Calculated properties

* CoRuV6 (space group Pm-3, cubic), iridium substitutional on cobalt (Ir_Co), 1-in-4 replacement: hybrid DFT (HSE06) energy of substitution -2.44 eV
* Zn2HgO3 (space group Fdd2, orthorhombic), cadmium substitutional on zinc (Cd_Zn) (site 1 of 3), 1-in-8 replacement: r2SCAN+D3(BJ)-ATM energy of substitution 0.78 eV
* rhombohedral molybdenum disulfide, antimony substitutional on sulfur (Sb_S) (site 2 of 2), 1-in-32 replacement: r2SCAN+D3(BJ)-ATM energy of substitution 2.56 eV
* Hg4SSe3 (space group Pmm2), P substituting for Se (site 1 of 2), 1 in 12: DFT (r2SCAN) energy of substitution 1.26 eV
* Be2SeTe (space group I-42d, tetragonal), phosphorus substitutional on selenium (P_Se), 1-in-16 replacement: hybrid DFT (HSE06) energy of substitution 2.45 eV
* YSc2N3 (space group Cmcm), P substituting for N (next to 2 Sc and 3 Y), 1 in 18: DFT (r2SCAN) energy of substitution 2.71 eV
* Nb2Cu3O8 (space group P-1, triclinic), calcium substitutional on copper (Ca_Cu) (site 1 of 2), 1-in-6 replacement: DFT (PBEsol) (remark: not the ground state) energy of substitution -5.26 eV
* YAP (yttrium orthoaluminate), germanium substitutional on oxygen (Ge_O) (5-fold site), 1-in-24 replacement: r2SCAN+D3(BJ)-ATM (remark: doubtful: it includes the strain energy of another functional's geometry) energy of substitution 13.21 eV
* SnZnAsSb (space group Cc, monoclinic), gallium substitutional on zinc (Ga_Zn), 1-in-8 replacement: r2SCAN+D3(BJ) (remark: doubtful) energy of substitution 0.44 eV
* Ta2CN (space group Cmc2_1, orthorhombic), sulfur substitutional on nitrogen (S_N), 1-in-8 replacement: hybrid DFT (HSE06) (remark: doubtful: it includes the strain energy of another functional's geometry) energy of substitution 0.91 eV
* Ta3B2 (space group P4/mbm, tetragonal), tungsten substitutional on tantalum (W_Ta) (12-fold site), 1-in-18 replacement: r2SCAN+D3(BJ) energy of substitution -0.02 eV
* tetragonal barium titanate (space group P4mm, tetragonal), tungsten substitutional on titanium (W_Ti), 1-in-8 replacement: hybrid DFT (HSE06) (remark: doubtful: it includes the strain energy of another functional's geometry) energy of substitution 4.67 eV
* MgLa2CBi (space group P4/mmm, tetragonal), tin substitutional on magnesium (Sn_Mg), 1-in-6 replacement: DFT (LDA) (remark: doubtful: it includes the strain energy of another functional's geometry) energy of substitution 0.64 eV
* Ti4C2SbP (space group P-6m2, hexagonal), germanium substitutional on antimony (Ge_Sb), 1-in-4 replacement: hybrid DFT (HSE06) (remark: doubtful: it includes the strain energy of another functional's geometry) energy of substitution -0.65 eV
* CaZrIr4Si4 (space group P4/mmm), Ru substituting for Ir, 1 in 12: BEEF-vdW (remark: doubtful: it includes the strain energy of another functional's geometry) energy of substitution 0.33 eV
* Pd3La2MgAs4 (space group P-4m2, tetragonal), lithium substitutional on magnesium (Li_Mg), 1-in-4 replacement: MACE-MPA-0 (machine-learned potential) energy of substitution -0.36 eV